Au2 Ba1 Se1 Sn1 Te3 (space group P1) was studied in HISS, where its calculated band gap equals 1.49 eV.

Cd1 Pd2 Pt5 (space group I4/mmm) (+1.8% [001]/[100] shear strain) was studied in HISS, where its calculated band gap equals 0.00 eV.

MgZnO2 (space group I-42d) (+1.5% biaxial strain in the (001) plane, other dimensions held) was studied in HSE06, where its calculated band gap equals 3.59 eV. When Mg0.5Zn0.5O (alloy) is measured, the band gap is 4.5 eV (film, metastable solid solution).

Ag1 In2 P1 Se2 (space group I4̄m2) was studied in r2SCAN, where its calculated band gap equals 0.32 eV.

Within r2SCAN+rVV10, Ni1 Si4 Ti1 W2 (space group Pm) (uniaxial strain ∥ [010]: +2.4%, transverse dimensions constant) is found to have a calculated band gap of 0.00 eV.

Ca3 Cu3 Ga6 Si1 Sn2 (space group C2) was studied in HSE06, where its calculated band gap equals 0.00 eV.

Within HSE06+D3, Xe (space group Im3̄m) (+1.2% [001]/[110] shear strain) is found to have a calculated band gap of 7.37 eV. Experimentally, unstrained Xe (solid) has a band gap of 9.3 eV (at normal density).

Ba1 O6 Sc2 Sr2 (space group I4/mmm) was studied in GW (G0W0@r2SCAN), where its calculated band gap equals 3.29 eV.

Within r2SCAN+rVV10, ordered Hf₀.₈Ti₀.₂C (space group R3̄m) is found to have a calculated band gap of 0.00 eV.

Within PBEsol, In1 N1 Sc1 Y2 (space group P4/mmm) is found to have a calculated band gap of 0.00 eV.

Within r2SCAN, Ge4 Ir3 La2 Rh1 (space group P4̄m2) (under 5 GPa) is found to have a calculated band gap of 0.00 eV.

Nb3AlN2 (space group P63/mmc) was studied in HISS, where its calculated band gap equals 0.00 eV.

Within LAK, ordered Sn₀.₅Si₀.₁₂₅Ge₀.₃₇₅ (space group R3m) (under uniaxial strain of +1.5% in the [0001] direction) is found to have a calculated band gap of 0.00 eV.

Within HSEsol+SOC, Pb1 S3 Sn1 Zn1 (space group I4mm) is found to have a calculated band gap of 0.18 eV.

Within r2SCAN, VTaCoSi2 (space group I-4m2) is found to have a calculated band gap of 0.00 eV.

Br6 Pd1 Se2 (space group P1̄) was studied in SCAN+rVV10, where its calculated band gap equals 1.49 eV.